We ran DFT (r2SCAN) on Y2STe2 (No. 187) and found that its calculated band gap E_g is 1.05 eV.